Computed values

r2SCAN+rVV10 run on initially bare Cu(110), after adsorbing 8.4 Cl per nm², removal of one surface atom as CuCl(g), 0.72 nm² cell (remark: not checked against measurements; an upper bound) finished: removal energy (at the easiest site found, with any ligands taken from the surface) = 3.65 eV
rev-vdW-DF2//r2SCAN+rVV10 run on 4H-SiC(0001), with one H on each top Si atom, after replacing 9.2 H per nm² by F, removal of one surface atom as SiF(g), 0.98 nm² supercell (remark: not checked against measurements; a rebuilt layer, which a real surface needn't reach; an upper bound; on the hexagonally stacked one of this polytype's two terraces) finished: removal energy (at the easiest site found, with any ligands taken from the surface) = 9.26 eV
RPBE//r2SCAN+rVV10 run on silicon (100) surface, initially bare with p(2×2) buckled dimers, with 10.2 × 10¹⁴ Cl atoms/cm² adsorbed, removal of one surface atom as SiCl4(g), 1.18 nm² supercell (remark: not checked against measurements; a rebuilt layer, which a real surface needn't reach; an upper bound) finished: removal energy (at the easiest site found, with any ligands taken from the surface) = -0.39 eV
r2SCAN+rVV10 run on reorganized amorphous InGaZnO4 surface with OH termination after HCl adsorption to a coverage of 5.2 nm⁻², removal of one surface atom as GaCl3(g), 1.16 nm² supercell (remark: not checked against measurements; a rebuilt layer, which a real surface needn't reach; an upper bound; one patch of a glass that a learned potential made) finished: removal energy (at the easiest site found, with any ligands taken from the surface) = 4.72 eV
HSE06//r2SCAN+rVV10 run on otherwise bare amorphous HfO2 slab carrying 5.0 adsorbed HCl per nm², removal of one surface atom as HfCl4(g), 1.20 nm² supercell (remark: not checked against measurements; a rebuilt layer, which a real surface needn't reach; an upper bound; one patch of a glass that a learned potential made) finished: removal energy (at the easiest site found, with any ligands taken from the surface) = 3.24 eV
r2SCAN+rVV10 run on Si0.5Ge0.5(100)-(2×1), with one H on each dimer atom, after adsorbing 4.9 HF per nm², removal of one surface atom as GeF4(g), 1.23 nm² cell (remark: not checked against measurements; a rebuilt layer, which a real surface needn't reach; an upper bound; one random arrangement of the alloy) finished: removal energy (at the easiest site found, with any ligands taken from the surface) = 5.04 eV
rev-vdW-DF2//r2SCAN+rVV10 run on initially bare Al(111), after adsorbing 3.6 Br per nm², removal of one surface atom as AlBr(g), 0.83 nm² cell (remark: not checked against measurements; an upper bound) finished: removal energy (at the easiest site found, with any ligands taken from the surface) = 1.86 eV
HSE06//r2SCAN+rVV10 run on monolayer MoS2 with 1.4 H per nm² adsorbed, removal of one surface atom as SH(g), 1.40 nm² supercell (remark: not checked against measurements; an upper bound) finished: removal energy (at the easiest site found, with any ligands taken from the surface) = 2.41 eV